DFT (r2SCAN) gives the 60 In atoms in a-In-Zn-O (cation ratio In:Zn = 5:1) (sample 6, generated by quenching, no defect introduced) (remark: not checked against measurements; a learned potential made the glass) a site-to-site standard deviation of the initial-state indium 1s core-level shift of 0.27 eV, a minimum initial-state ΔBE(In 1s) referenced to the average BE of -0.64 eV and a largest upward shift of the In 1s core-level binding energy from its site-averaged value (initial-state model) of 0.68 eV.

DFT (r2SCAN) predicts that the 7 In atoms in a-In–Ga–Zn–O with cation ratio In:Ga:Zn = 1:3:6 (sample 6, generated by quenching, no defect introduced) (remark: not checked against measurements; a learned potential made the glass) has a site-to-site standard deviation of the initial-state indium 1s core-level shift of 0.26 eV, a minimum initial-state ΔBE(In 1s) referenced to the average BE of -0.30 eV and a largest upward shift of the In 1s core-level binding energy from its site-averaged value (initial-state model) of 0.45 eV.